Calculated properties

## amorphous phase of InGaZnO4 (3 K/ps quench), O atom (bonded to 1 In and 2 Ga; 2.58 Å from the defect) at an O vacancy holding one H (charge -1; as H on metal; the missing O was bonded to 3 In; nearest metals In at 1.9 Å, In at 1.9 Å, In at 2.0 Å, Zn at 2.9 Å and Ga at 3.5 Å)
LAK on r2SCAN geometries results
remark: such values missed their lab check; a learned potential made the glass; metals trap two of the electrons, and in HSE06 such forms are almost never as stable as charge +1; includes a lasting rearrangement of the glass
¹⁷O quadrupole coupling constant (C_Q): 5.73 MHz